Computed values

compound  symmetry  system  method  remark  result
kesterite Cu2ZnGeS4  I-4  +3% biaxial strain in the (100) plane  HSE06  -  softest optical mode frequency at q = 0 (negative if unstable) 77.30 1/cm
yttrium lutetium vanadium oxide (YLuV<sub>2</sub>O<sub>8</sub>)  I-4, No. 82  -  HSE06  -  single-crystal elastic constant C13 103.2 GPa; single-crystal elastic constant C33 222.1 GPa; single-crystal elastic constant C44 61.05 GPa; Hill-averaged Poisson ratio 0.315; isotropic aggregate V<sub>P</sub> 6.441 km s⁻¹; polycrystalline transverse sound velocity 3.349 km s⁻¹
AgSc4AlSe8  P-42m  -  r²SCAN  without LO-TO splitting  highest phonon wavenumber at q = 0 (without LO–TO splitting) 356 1/cm
Cu<sub>2</sub>SiSe<sub>3</sub>  Cc, No. 9  -  OFR2  -  ΔH<sub>f</sub> -0.30 eV per atom